Simulation summary

Al[MeC(NiPr)2](C2H5) adsorbed on AlCo-terminated CoAl(110), iPr-amd: N,N'-diisopropylacetamidinate by r2SCAN+rVV10//rev-vdW-DF2 (remark: the same calculation in rev-vdW-DF2 missed its lab check; the slab's lower magnetic state isn't used) => ΔE_form (ref. Al(s), CH4(g), NH3(g), H2(g)) 5.91 eV
GaN(0001) with 75% of the surface Ga atoms terminated by OH and 25% by H2O, after replacement of 8.6 OH/nm² with Cl, 1.05 nm² cell by HSE06//r2SCAN+rVV10 (remark: a rebuilt layer, which a real surface needn't reach; the polar slab has an unscreened field; the starting surface has a lower form) => vacuum-referenced VBM of the slab's upper half -7.85 eV, LUMO level of the upper half of the slab relative to vacuum -3.98 eV
zinc–oxygen bond breaking in Zn(OH)(H2O)2–OZn(OH)(H2O)2 on reaction with H2SO4 in water (cluster model of an oxide of indium, gallium, zinc or tin, for example IGZO or ITO), 3 further explicit waters, etchant at 1 mol/L, its parts already together, an alternative to the lowest path found, a path on which the metal first binds the new group by ωB97M-V/SMD//B3LYP-D4 (remark: this method missed its lab check; the metal has fewer neighbors than in many solids, so may react far more easily than its film; the metal may hold too few waters; ωB97M-V's barriers on metals are below measured ones; forms with a further bridge, which can be much lower, were left out) => Gibbs free energy barrier at 25 °C (largest rise from the reactants or any preceding minimum) 56.9 kJ/mol
reaction in water in which H2SO5 oxidizes the Si–C bond of SiF3-CH3 (a molecular model of an organosilicate low-k material), 3 further explicit waters, etchant at 1 mol/L, its parts already together, multistep oxidation by LC-ωPBE-D3(BJ)/SMD//B3LYP-D4 (remark: this method missed its lab check; the change with temperature is unreliable; B3LYP-D4 and ωB97M-V disagree, so the saddle may be misplaced) => log10 of the reaction rate per bond in 1/s from the Eyring equation at 80 °C with the preassociated etchant complex at 1 M -14.8, log10 of the reaction rate per bond in 1/s from the Eyring equation at 130 °C with the preassociated etchant complex at 1 M -12.6
gas-phase reaction WO(OiPr)4 → W(O)H(OiPr)3 + Me2CO by ωB97M-V//PBE0-D3(BJ) (remark: not checked against measurements) => one-step activation enthalpy at 298 K 172.9 kJ/mol, activation Gibbs energy ΔG‡ at 298 K and 1 bar for a single step 175 kJ/mol, activation Gibbs energy ΔG‡ at 500 K and 1 bar for a single step 175 kJ/mol, activation Gibbs energy ΔG‡ at 700 K and 1 bar for a single step 175 kJ/mol
pristine Si(100) in the p(2×2) buckled-dimer reconstruction after an uptake of 3.4 F atoms nm⁻², recoil ejection of F from the surface, kick along the outward normal to the F atom, which has 1 F-Si bond to the surface and is outermost, 1.18 nm² cell at 0 K by r2SCAN+rVV10 on r2SCAN geometries (remark: the same calculation in r2SCAN missed its lab check on differences between elements' cohesive energies) => frozen-geometry removal energy E_rem of neutral F 5.78 eV
rhombohedral BaTiO3 (space group R3m), Sr on the Ti site by DD-RSH-CAM (remark: may be too deep) => E(−1/0) - E_VBM 0.16 eV, E_CBM - E(−1/0) 5.14 eV, E(−2/−1) - E_VBM 1.42 eV, E_CBM - E(−2/−1) 3.88 eV
Sc in place of Al paired with a vacancy of N at the 180° domain wall on (21-30) in wurtzite AlN, an IDB* with a kink every 2½ cells, whose step moves those kinks, charge +1, defect at (0.333, 0.667, 0) and (0.333, 0.667, -0.5) of the non-polar parent's cell, one defect per 82 Å² of wall by LDA on r2SCAN+rVV10 geometries (remark: not checked against measurements) => clean-wall barrier for an equal wall area 0.976 eV
reaction of aqueous NH3 with Si(SiH3)3-H (a cluster model of silicon) that breaks the Si-H bond, 3 further explicit waters, etchant at 1 mol/L, direct path with no adduct by ωB97M-V/SMD//B3LYP-D4 (remark: this method missed its lab check) => Gibbs free energy barrier at 25 °C (largest rise from the reactants or any preceding minimum) 161.5 kJ/mol, log10(k_Eyring/s⁻¹) per bond at 25 °C with 1 mol/L etchant -15.5, per-bond log_10(k_TST/L mol⁻¹ s⁻¹) at 25 °C in the dilute limit -15.5
amorphous InGaZnO4 quenched at 3 K/ps, H atom (neighbours In at 1.81 Å (which has 4 O), Zn at 1.85 Å (4 O); nearest O at 2.48 and 2.63 Å) at an O vacancy holding two H (charge 0; as two H on metals; the missing O was bonded to 3 Ga; nearest metals Ga at 1.6 Å, Ga at 2.1 Å, Ga at 2.8 Å, Ga at 2.9 Å and Zn at 3.3 Å) by r2SCAN (remark: such values missed their lab check, which had only other elements; a learned potential made the glass; includes a lasting rearrangement of the glass) => nuclear quadrupole coupling constant C_Q of ²H 0.065 MHz, electric field gradient asymmetry parameter 0.03
gas-phase ion-pair formation e⁻ + MgMe(NH2) → MgMe⁺ + NH2⁻ + e⁻ by ωB97M-V//ωB97X-D3(BJ) (remark: not checked against measurements) => 0 K thermochemical threshold energy 9.53 eV
gas-phase dissociative electron attachment e⁻ + GeCl2(NCMe) → GeCl(NCMe) + Cl⁻, NCMe: acetonitrile by ωB97M-V//ωB97X-D3(BJ) (remark: not checked against measurements) => 0 K thermochemical threshold energy 0.48 eV